When the (111) surface of L12 CrPd3 [Pm-3m] is calculated with DFT (r2SCAN), the surface energy is 1.59 J/m2.
We ran DFT (r2SCAN) on the (001) face of CuSc [Pnma] and found that its surface energy is 1.48 J/m2.
We ran r2SCAN+rVV10 on the (110) surface of Ta5W3 [P4/mmm] and found that its surface energy is 3.21 J/m2.
We ran r2SCAN+rVV10 on the (0001) face of CrGa$_{2}$Te$_{4}$ [P-3m1] and found that its surface energy is 0.15 J/m2.
When the (010) face of Al$_{8}$CoIn$_{3}$Sb$_{12}$ [P1] is calculated with r2SCAN+rVV10, the surface energy is 0.79 J/m2.
When the (121) face of FP$_{5}$Sr$_{8}$ [I-4] is calculated with r2SCAN+rVV10 (remark: may be polar), the surface energy is 0.73 J/m2.
We ran DFT (r2SCAN) on the (001) face of Cd$_{7}$Hg$_{16}$Mg$_{8}$S$_{32}$Zn [I-42m] and found that its surface energy is 0.42 J/m2.
When the (101) face of BPd$_{6}$ [C2/c] is calculated with DFT (r2SCAN), the surface energy is 1.63 J/m2.
We ran r2SCAN+rVV10 on the (100) surface of PbTeO3 [P41] and found that its surface energy is 0.40 J/m2.
We ran DFT (r2SCAN) on the (110) face of kappa-AlCCo$_{3}$ and found that its surface energy is 2.51 J/m2.
When the (010) face of Mg$_{4}$Al$_{3}$Ru(HPO$_{4}$)$_{4}$(PO$_{4}$)$_{4}$·8H$_{2}$O [P1] is calculated with DFT (r2SCAN), the surface energy is 0.66 J/m2.
When the (131) face of Cu$_{5}$La$_{2}$Pd$_{5}$ [Cmmm] is calculated with DFT (r2SCAN), the surface energy is 1.45 J/m2.